Mn₅Sb₂O₁₂ (R3̄, #148)
functional: r2SCAN meta-GGA
formation energy: -1.85 eV/atom

Tl₂SnCl₆ (Fm3̄m, #225)
functional: r2SCAN+rVV10
formation energy: -1.31 eV/atom

Sr₄FeO₅ (Pmmm, #47)
functional: r2SCAN+U
formation energy: -2.74 eV/atom

Li₂CaBeN₂ (P2₁/c, #14)
functional: r2SCANh
formation energy: -0.76 eV/atom